DFT results

formula	space group	case	theory	remark	result
hydroxylated m-HfO2(-111) with terminal and bridging OH coverages of 2.3 and 2.3 nm⁻²	-	Cl atom (bonded to Hf of the surface; accepting an H bond from O) of reacted Si2Cl6 (split into Cl5Si2 (on Hf and O) and Cl (on Hf)), coverage 0.76 × 10¹⁴ cm⁻²	PBEsol ΔSCF on r²SCAN+rVV10 geometries	not checked against measurements; other products may be lower	Cl 2p3/2 XPS chemical shift referenced to the Cl atom bonded to Si in the free Si2Cl6 molecule -3.61 eV
YPt2Sn	P63/mmc	r2SCAN structure	HSE06 + Boltzmann transport with a constant mean free path	the same calculation in r2SCAN missed its lab check; so anisotropic that a polycrystal's value can lie far from the mean	effective carrier density derived from the magnitude of the averaged Hall coefficient at 295 K 1.88 ×10²² cm⁻³; Hall mobility at 295 K divided by the mean free path in nm 2.23 cm2/V·s
gas-phase reaction SnCl3(NEt2) → SnCl2(NEt2) + Cl	-	-	a collision-limit estimate on PBE0-D3(BJ)	not checked against measurements	upper limit of log10 k∞ (k∞ in s⁻¹) at 200 °C -17.6; upper limit of log10 k∞ (k∞ in s⁻¹) at 300 °C -11.5; upper limit of log10 k∞ (k∞ in s⁻¹) at 400 °C -7.2
clean ruthenium (0001) surface	-	HfCl4 adsorbed on a full inhibitor layer of HCOOH (bound by HCOOH → CHO2* + ½ H2; 7.6 per nm²), 1.57 nm² of surface per supercell	transition-state theory on r²SCAN+rVV10	not checked against measurements; with estimated vibrations	activation energy for molecular desorption from the Arrhenius equation at 250 °C 1.09 eV; log10 of the frequency factor for molecular desorption in s⁻¹ at 250 °C 17.6; log10[k_des,mol (s⁻¹)] at 150 °C 4.5; log10[k_des,mol (s⁻¹)] at 250 °C 7.1; log10[k_des,mol (s⁻¹)] at 350 °C 8.7
gas-phase reaction WF3(OH)3 → WF3(OH)2 + OH	-	-	a collision-limit estimate on ωB97M-V//PBE0-D3(BJ)	not checked against measurements	upper limit of log10 k∞ (k∞ in s⁻¹) at 200 °C -19.7; upper limit of log10 k∞ (k∞ in s⁻¹) at 300 °C -13.1; upper limit of log10 k∞ (k∞ in s⁻¹) at 400 °C -8.4
52.2°-misoriented bicrystal of CsCl-type RuAl with Al replaced by Ru at the asymmetric Σ75 (3 -4 0)/(2 -11 10) interface	-	energetically preferred among the arrangements tried, N_antisite/A = 5.99 nm⁻²	LAK + Landauer transport	the same calculation in r2SCAN missed its lab check on pure metals' clean boundaries; includes any change in the boundary's own structure; without spin, though a magnetic state lies lower	additional specific resistance due to the solute 0.388 fΩ m²
breakdown of OCCHCO already adsorbed on cobalt (0001) into CHCO* and CO*	-	-	harmonic transition-state theory on RPBE//rev-vdW-DF2	-	log10 k_fwd (s⁻¹) at 200 °C 11.1; log10 k_fwd (s⁻¹) at 300 °C 11.5; log10 k_fwd (s⁻¹) at 400 °C 11.9; lg(k_rev/s⁻¹) at 300 °C, site-normalised, unit coverages 1.7
clean, distorted cubic TaN(100) surface	-	surface Ta atom (bonded to H and 5 N; 0.5 Å below the adsorbate-free surface's top heavy atom) beside reacted HCl (split into Cl (on Ta) and H (on Ta)), coverage 0.65 × 10¹⁴ cm⁻²	r²SCAN on r²SCAN+rVV10 geometries	the thin slab distorts; the surface is metastable, as it has a lower form; other products may be lower	Ta Bader charge (ground state) 1.97 e; final-state Bader charge of Ta, including the core-hole charge 1.43 e
Si0.5Ge0.5(100), with OH on each dimer's Si and H on its Ge, on alternate sides of the row	-	recoil ejection of OH from the surface, kick along the outward normal to the group OH as a whole, which has 1 O-Si bond to the surface and whose O lies 0.57 Å below the highest atom, 1.22 nm² cell at 0 K	PBEsol on r²SCAN geometries	not checked against measurements	single-point removal energy of neutral OH with no geometry optimization 5.06 eV
La–Ga co-doped polar o-phase ZrO2 (Pca2_1) with La on 3.12% and Ga on 3.12% of cation sites, compensated by vacancies on 1.56% of O sites	-	fully relaxed (zero stress), one Zr30LaGaO63 SQS realization, single ferroelectric domain, Voigt axes 1 ∥ long lattice vector and 3 ∥ P counted from fluorite	r²SCAN+rVV10	not checked against measurements	piezoelectric tensor element e33 -1.82 C m⁻²; piezoelectric tensor element e31 -1.52 C m⁻²; piezoelectric tensor element e32 -2.04 C m⁻²; piezoelectric tensor element e15 -0.20 C m⁻²; piezoelectric tensor element e24 0.58 C m⁻²
CH3C(C)CH2* → CH3C(C)CH* + H* on Ir(111)	-	-	harmonic transition-state theory on rev-vdW-DF2	this method missed its lab check on barriers	log10 k_fwd (s⁻¹) at 200 °C 7.1; log10 k_fwd (s⁻¹) at 300 °C 8.2; log10 k_fwd (s⁻¹) at 400 °C 9.0; lg(k_rev/s⁻¹) at 300 °C, site-normalised, unit coverages 7.5
CH3CH(CH3)NCHCNC(CH2)CH2* → CH3CH(CH2)NCHCNC(CH2)CH2* + H* on Ni(111)	-	-	optB88-vdW//rev-vdW-DF2	the same calculation in rev-vdW-DF2 missed its lab check	forward barrier Ea,fwd, referenced to the adsorbed reactant 0.89 eV